DFT results

crystal  symmetry  functional  aggregate compressional wave velocity V_P [km s⁻¹]  speed of sound (shear waves, polycrystal) [km s⁻¹]  θ_D from the mean sound velocity [K]
Ba3Sr3Se2Te4  C2  PBEsol  3.559  2.038  202.5